With r2SCAN, we obtain for Ra2GeF8 (C2/m) a ΔE$_f$ of -3.53 eV atom⁻¹.
Calculations on VSI (P21/m) with r²SCAN+rVV10 yield a ΔE$_f$ of -0.97 eV atom⁻¹.
Calculations on orthorhombic TaV$_5$Mo$_6$ (Immm) with r2SCAN yield a ΔE$_f$ of -0.12 eV atom⁻¹.
With r2SCAN, we obtain for orthorhombic Nb$_6$W$_5$Mn (Immm) a ΔE$_f$ of 0.00 eV atom⁻¹.
Calculations on tetragonal PrPoCl (P4/nmm) with r²SCAN+rVV10 yield a ΔE$_f$ of -2.06 eV atom⁻¹.
Calculations on monoclinic Y$_3$Ga$_3$Al (C2/m) with r2SCAN yield a ΔE$_f$ of -0.72 eV atom⁻¹.
Calculations on cubic Fr$_2$RbScI$_6$ (Fm$\bar{3}$m) with r²SCAN+rVV10 yield a ΔE$_f$ of -1.60 eV atom⁻¹.
Calculations on hexagonal Mg$_3$Bi (P6$_3$/mmc) with r2SCAN yield a ΔE$_f$ of -0.08 eV atom⁻¹.
With r²SCAN+U+rVV10, we obtain for triclinic CuNi$_2$Br$_6$ (P$\bar{1}$) a ΔE$_f$ of -0.57 eV atom⁻¹.
Calculations on orthorhombic Sr$_2$Pd$_2$In (Fdd2) with r2SCAN yield a ΔE$_f$ of -0.69 eV atom⁻¹.
Calculations on orthorhombic Y$_2$IrAuIn$_4$ (Amm2) with r2SCAN yield a ΔE$_f$ of -0.67 eV atom⁻¹.
Calculations on TaNb6 (I4/mmm) with r2SCAN yield a ΔE$_f$ of 0.00 eV atom⁻¹.
With r2SCAN, we obtain for TiTa3 (P4/mmm) a ΔE$_f$ of 0.06 eV atom⁻¹.
Calculations on monoclinic Nb$_4$Rh$_3$Pt$_2$ (C2/m) with r2SCAN yield a ΔE$_f$ of -0.55 eV atom⁻¹.
Calculations on tetragonal Y$_2$MgZn (P4/mmm) with r2SCAN yield a ΔE$_f$ of -0.21 eV atom⁻¹.
Calculations on hexagonal BaLa$_5$Sn$_3$ (P6$_3$/mcm) with r2SCAN yield a ΔE$_f$ of -0.70 eV atom⁻¹.